Simulation summary

DFT-r2SCAN run on amorphous Ga-Zn oxide (Ga:Zn = 1:2), Zn atom (bonded to 4 O; 3.10 Å from the defect) at an O vacancy holding two H (charge 0; as two H on metals; the missing O was bonded to 1 Ga and 3 Zn; nearest metals Ga at 1.8 Å, Zn at 2.1 Å, Zn at 2.2 Å, Zn at 3.1 Å and Zn at 3.2 Å) (remark: not checked against measurements; a learned potential made the glass; includes a lasting rearrangement of the glass; with the core hole its sign may differ) finished: Zn 1s BE shift (initial state only) vs. mean Zn BE of the defect-free film = 0.42 eV, ΔEB(Zn 1s, initial state) with respect to the same site in the defect-free cell = 0.52 eV
DFT-r2SCAN run on gallium zinc oxide (amorphous, 1 Ga per 5 Zn), Zn atom (bonded to 3 O and 1 H; to 4 O without the defect; 1.62 Å from the defect) at interstitial H (charge -1; as H on metal; nearest metals Zn at 1.6 Å, Zn at 1.6 Å, Zn at 2.8 Å, Zn at 2.9 Å and Zn at 3.2 Å) (remark: not checked against measurements; a learned potential made the glass; usually not the lowest form at this charge; includes a lasting rearrangement of the glass; without the cell's charged background, about 0.2 eV higher per unit of positive charge; with the core hole its sign may differ) finished: Zn 1s BE shift (initial state only) vs. mean Zn BE of the defect-free film = 0.28 eV, ΔEB(Zn 1s, initial state) with respect to the same site in the defect-free cell = 0.45 eV
DFT-r2SCAN run on indium zinc oxide (amorphous, 1 In per 5 Zn), Zn atom (bonded to 4 O; 3.60 Å from the defect) at an O vacancy holding one H (charge +1; as H on metal; the missing O was bonded to 1 In and 3 Zn; nearest metals Zn at 2.0 Å, Zn at 2.2 Å, In at 2.6 Å, Zn at 2.7 Å and Zn at 3.2 Å) (remark: not checked against measurements; a learned potential made the glass; without the cell's charged background, about 0.2 eV higher per unit of positive charge; with the core hole its sign may differ) finished: Zn 1s BE shift (initial state only) vs. mean Zn BE of the defect-free film = -0.14 eV, ΔEB(Zn 1s, initial state) with respect to the same site in the defect-free cell = 0.09 eV
DFT-r2SCAN run on amorphous indium gallium zinc oxide with an atomic ratio of In:Ga:Zn = 2:3:1, Zn atom (bonded to 4 O; 2.68 Å from the defect) at interstitial H (charge -1; as H on metal; nearest metals In at 1.7 Å, Zn at 2.7 Å, Zn at 2.9 Å, Ga at 3.3 Å and Ga at 3.8 Å) (remark: not checked against measurements; a learned potential made the glass; usually not the lowest form at this charge; includes a lasting rearrangement of the glass; without the cell's charged background, about 0.2 eV higher per unit of positive charge; with the core hole its sign may differ) finished: Zn 1s BE shift (initial state only) vs. mean Zn BE of the defect-free film = -0.08 eV, ΔEB(Zn 1s, initial state) with respect to the same site in the defect-free cell = -0.16 eV
DFT-r2SCAN run on gallium zinc oxide (amorphous, 2 Ga per 1 Zn), Zn atom (bonded to 4 O; 2.73 Å from the defect) at interstitial H (charge -1; as a hydroxyl; nearest metals Ga at 2.4 Å, Zn at 2.5 Å, Zn at 2.7 Å, Ga at 3.2 Å and Ga at 3.2 Å) (remark: not checked against measurements; a learned potential made the glass; metals trap two of the electrons; without the cell's charged background, about 0.2 eV higher per unit of positive charge; with the core hole its sign may differ) finished: Zn 1s BE shift (initial state only) vs. mean Zn BE of the defect-free film = -0.27 eV, ΔEB(Zn 1s, initial state) with respect to the same site in the defect-free cell = -0.58 eV
DFT-r2SCAN run on amorphous In-Zn oxide (In:Zn = 1:2), Zn atom (with a share of the trapped electrons; neighbours O at 1.91 and 1.98 Å; nearest metal Zn at 2.46 Å; 1.92 Å from the defect) at an O vacancy holding one H (charge -1; as H on metal; the missing O was bonded to 5 Zn; nearest metals Zn at 1.8 Å, Zn at 1.9 Å, Zn at 2.1 Å, Zn at 2.2 Å and Zn at 2.3 Å) (remark: not checked against measurements; a learned potential made the glass; it may ionize in a larger cell; metals trap two of the electrons, and in HSE06 such forms are almost never as stable as charge +1; without the cell's charged background, about 0.2 eV higher per unit of positive charge; with the core hole its sign may differ) finished: Zn 1s BE shift (initial state only) vs. mean Zn BE of the defect-free film = 0.92 eV, ΔEB(Zn 1s, initial state) with respect to the same site in the defect-free cell = 0.16 eV
DFT-r2SCAN run on gallium zinc oxide (amorphous, 1 Ga per 1 Zn), Zn atom (bonded to 4 O; 3.25 Å from the defect) at interstitial H (charge -1; as H on metal; nearest metals Ga at 1.6 Å, Zn at 2.2 Å, Ga at 2.5 Å, Zn at 2.9 Å and Zn at 3.0 Å) (remark: not checked against measurements; a learned potential made the glass; usually not the lowest form at this charge; without the cell's charged background, about 0.2 eV higher per unit of positive charge; with the core hole its sign may differ) finished: Zn 1s BE shift (initial state only) vs. mean Zn BE of the defect-free film = 0.74 eV, ΔEB(Zn 1s, initial state) with respect to the same site in the defect-free cell = -0.31 eV
DFT-r2SCAN run on indium zinc oxide (amorphous, 1 In per 1 Zn), Zn atom (bonded to 4 O; 2.08 Å from the defect) at an O vacancy (charge 0; the missing O was bonded to 2 In and 2 Zn; nearest metals In at 1.7 Å, In at 2.0 Å, Zn at 2.1 Å, Zn at 2.5 Å and In at 3.6 Å) (remark: not checked against measurements; a learned potential made the glass; with the core hole its sign may differ) finished: Zn 1s BE shift (initial state only) vs. mean Zn BE of the defect-free film = 0.73 eV, ΔEB(Zn 1s, initial state) with respect to the same site in the defect-free cell = 0.70 eV
DFT-r2SCAN run on amorphous indium gallium zinc oxide with an atomic ratio of In:Ga:Zn = 1:3:6, Zn atom (bonded to 4 O; 3.93 Å from the defect) at an O vacancy (charge 0; the missing O was bonded to 4 Zn; nearest metals Zn at 1.6 Å, Zn at 1.8 Å, Zn at 1.9 Å, Zn at 2.6 Å and Ga at 3.5 Å) (remark: not checked against measurements; a learned potential made the glass; with the core hole its sign may differ) finished: Zn 1s BE shift (initial state only) vs. mean Zn BE of the defect-free film = 0.01 eV, ΔEB(Zn 1s, initial state) with respect to the same site in the defect-free cell = -0.07 eV
DFT-r2SCAN run on amorphous InGaZnO4 (cooled at 3 K/ps), Zn atom (bonded to 4 O; to 5 O without the defect; 3.30 Å from the defect) at interstitial H (charge +1; as a hydroxyl; nearest metals Ga at 2.3 Å, Ga at 2.6 Å, In at 2.8 Å, Zn at 2.9 Å and In at 3.0 Å) (remark: not checked against measurements; a learned potential made the glass; includes a lasting rearrangement of the glass; without the cell's charged background, about 0.2 eV higher per unit of positive charge; with the core hole its sign may differ) finished: Zn 1s BE shift (initial state only) vs. mean Zn BE of the defect-free film = -0.24 eV, ΔEB(Zn 1s, initial state) with respect to the same site in the defect-free cell = -0.23 eV
DFT-r2SCAN run on amorphous indium gallium zinc oxide with an atomic ratio of In:Ga:Zn = 1:4:1, Zn atom (bonded to 4 O; 2.31 Å from the defect) at interstitial H (charge +1; as a hydroxyl; nearest metals Ga at 2.3 Å, Zn at 2.3 Å, Ga at 2.4 Å, Ga at 2.5 Å and In at 2.8 Å) (remark: not checked against measurements; a learned potential made the glass; without the cell's charged background, about 0.2 eV higher per unit of positive charge; with the core hole its sign may differ) finished: Zn 1s BE shift (initial state only) vs. mean Zn BE of the defect-free film = -0.03 eV, ΔEB(Zn 1s, initial state) with respect to the same site in the defect-free cell = 0.48 eV
DFT-r2SCAN run on amorphous In-Ga-Zn oxide (In:Ga:Zn = 1:2:1), Zn atom (bonded to 5 O; 3.26 Å from the defect) at an O vacancy (charge +2; the missing O was bonded to 1 In, 1 Ga and 1 Zn; nearest metals Zn at 2.5 Å, In at 2.8 Å, Ga at 2.9 Å, Ga at 3.2 Å and Zn at 3.3 Å) (remark: not checked against measurements; a learned potential made the glass; without the cell's charged background, about 0.2 eV higher per unit of positive charge; with the core hole its sign may differ) finished: Zn 1s BE shift (initial state only) vs. mean Zn BE of the defect-free film = 0.43 eV, ΔEB(Zn 1s, initial state) with respect to the same site in the defect-free cell = 0.08 eV
DFT-r2SCAN run on amorphous indium gallium zinc oxide with an atomic ratio of In:Ga:Zn = 2:1:3, Zn atom (neighbours O at 1.91, 1.96, 2.02 and 2.11 Å; nearest metal Zn at 2.77 Å; 2.35 Å from the defect) at interstitial H (charge +1; as a hydroxyl; nearest metals Zn at 2.2 Å, Zn at 2.4 Å, Zn at 2.4 Å, Zn at 2.5 Å and Zn at 3.2 Å) (remark: not checked against measurements; a learned potential made the glass; includes a lasting rearrangement of the glass; without the cell's charged background, about 0.2 eV higher per unit of positive charge; with the core hole its sign may differ) finished: Zn 1s BE shift (initial state only) vs. mean Zn BE of the defect-free film = 0.53 eV, ΔEB(Zn 1s, initial state) with respect to the same site in the defect-free cell = 0.31 eV
DFT-r2SCAN run on gallium zinc oxide (amorphous, 5 Ga per 1 Zn), Zn atom (bonded to 3 O; to 4 O without the defect; 2.59 Å from the defect) at an O vacancy (charge 0; the missing O was bonded to 2 Ga and 1 Zn; nearest metals Ga at 1.6 Å, Ga at 1.7 Å, Zn at 2.6 Å, Ga at 3.0 Å and Ga at 3.3 Å) (remark: not checked against measurements; a learned potential made the glass; with the core hole its sign may differ) finished: Zn 1s BE shift (initial state only) vs. mean Zn BE of the defect-free film = 0.89 eV, ΔEB(Zn 1s, initial state) with respect to the same site in the defect-free cell = 0.62 eV
DFT-r2SCAN run on indium zinc oxide (amorphous, 1 In per 3 Zn), Zn atom (neighbours O at 1.83, 1.86 and 1.97 Å; nearest metal Zn at 2.91 Å; 2.24 Å from the defect) at an O vacancy (charge +2; the missing O was bonded to 1 In and 3 Zn; nearest metals Zn at 2.2 Å, Zn at 2.4 Å, Zn at 2.4 Å, In at 2.6 Å and Zn at 3.1 Å) (remark: not checked against measurements; a learned potential made the glass; without the cell's charged background, about 0.2 eV higher per unit of positive charge; with the core hole its sign may differ) finished: Zn 1s BE shift (initial state only) vs. mean Zn BE of the defect-free film = 0.95 eV, ΔEB(Zn 1s, initial state) with respect to the same site in the defect-free cell = 1.35 eV
DFT-r2SCAN run on amorphous indium gallium zinc oxide with an atomic ratio of In:Ga:Zn = 5:1:6, Zn atom (bonded to 4 O; 3.91 Å from the defect) at interstitial H (charge +1; as a hydroxyl; nearest metals Ga at 2.6 Å, In at 2.7 Å, In at 2.8 Å, In at 2.9 Å and Zn at 3.3 Å) (remark: not checked against measurements; a learned potential made the glass; without the cell's charged background, about 0.2 eV higher per unit of positive charge; with the core hole its sign may differ) finished: Zn 1s BE shift (initial state only) vs. mean Zn BE of the defect-free film = 0.12 eV, ΔEB(Zn 1s, initial state) with respect to the same site in the defect-free cell = 0.09 eV